crystal; symmetry; system; functional; mean outward displacement of first-shell atoms from the defect site [Å]; maximum host-atom displacement [Å]
Y2TaNbO8; C2; neutral O vacancy (site 2 of 4), 24-atom cell; PBEsol; 0.013; 0.091
MoSeTe; P6̄m2; neutral vacant Mo site (next to 6 Te), 24-atom cell; PBE+D3(BJ); -0.107; 0.108
ordered WSe₁.₅Te₀.₅; P3m1; neutral vacant W site (next to 6 Se), 24-atom cell; PBE+D3(BJ); -0.024; 0.045
hexagonal close-packed Ir; -; neutral Ir vacancy, 36-atom cell; PBE; -0.043; 0.054
delta-AuSn; P63/mmc; neutral Au vacancy, 32-atom cell; PBEsol; -0.111; 0.162
BaPbSO₆; F4̄3m; neutral vacant Ba site, 36-atom cell; PBE; 0.208; 0.524
dolomite-type BaB₂TiO₆; -; neutral vacant O site, 30-atom cell; r2SCAN; -0.302; 0.430
Zr₂Ga; I4/mcm; neutral vacant Ga site, 24-atom cell; PBE; -0.004; 0.044
chalcopyrite ZnSiP₂; -; neutral vacant Zn site, 32-atom cell; LDA; -0.150; 0.160
SnGe6Si; P3m1; neutral Ge-on-Si antisite, 32-atom cell; PBEsol; 0.033; 0.036
ordered Sn₀.₅Ge₀.₅Se₀.₅Te₀.₅; Pm; neutral antisite Te on the Sn sublattice (next to 2 Se and 1 Te), 32-atom cell; r2SCAN+rVV10; 0.144; 0.431
MnRhP₄; P2/m; neutral antisite P on the Mn sublattice, 24-atom cell; LDA; 0.116; 0.177
ordered Mg₀.₅Zn₀.₅O; Cm; neutral vacant O site (site 5 of 8), 32-atom cell; r2SCAN; -0.072; 0.232
Ge5SiN8; Pm; neutral Ge vacancy (site 4 of 5), 28-atom cell; PBEsol; -0.020; 0.292
ordered GaSe₀.₅S₀.₅; P6̄m2; neutral antisite S on the Se sublattice, 72-atom cell; PBE+D3(BJ); -0.036; 0.040
InBAl₂Sb₄; Pmm2; neutral vacant B site, 32-atom cell; PBEsol; -0.058; 0.259
HfTa₃C₄; Pm3̄m; neutral antisite Hf on the Ta sublattice, 32-atom cell; r2SCAN; 0.023; 0.025
Ba₄As₃; I4̄3d; neutral vacant As site, 28-atom cell; PBEsol; 0.201; 0.240
ordered NbS₁.₅Se₀.₅; P3m1; neutral vacant S site (site 4 of 6), 36-atom cell; PBE+D3(BJ); 0.202; 0.559
CrMoCN; Pmm2; neutral antisite Mo on the Cr sublattice, 32-atom cell; PBE; 0.038; 0.040
Si2CO6; C2; neutral Si-on-C antisite, 36-atom cell; LDA; 0.216; 0.226
K3NbO8; I-42m; neutral O vacancy (5-fold site), 24-atom cell; r2SCAN; -0.609; 0.610
ordered ZnSe₀.₂₅Te₀.₇₅; Amm2; neutral vacant Te site (site 2 of 2), 32-atom cell; r2SCAN; -0.203; 1.267
TiSi; Cmmm; neutral vacant Si site, 32-atom cell; r2SCAN; -0.008; 0.053